Simulation summary

crystal; space group; theory; calculated absorption onset energy minus bandgap [eV]; optical absorption edge at 10 μm⁻¹ (direct transitions only) [eV]; direct optical absorption coefficient α at λ = 589 nm [per μm]; ideal solar cell efficiency for a 0.5 μm thick absorber with direct absorption only [%]
PbBiS2Br; P21/m, #11; r2SCAN+rVV10 shifted to the HSE06 gap; 0.63; 2.93; 0.042; 9.8
Cs-K-Na-Bi compound CsKNaBi; P-3m1, #164; r2SCAN+rVV10 shifted to the HSE06 gap; 0.24; 1.75; 24; 14.1